Computed values

Within MACE-MPA-0 (machine-learned potential), ordered Ta0.25Nb0.75N [Cm] is found to have a cell volume per atom of 11.0 Å³ per atom. AlIr2B [Cmcm] (on the lattice of Ir2GaB) was studied in MS1, where its DOS within ~0.2 eV of E_F equals 0.256 states/eV per atom. FeGa2BiO6 [R3] (on the lattice of BiIn2FeO6) was studied in r²SCANh, where its largest on-site spin moment equals 4.044 Bohr magnetons. Within LDA, PbNi9Fe2 [P4/mmm] is found to have a magnetization M of 0.83 Bohr magnetons per atom.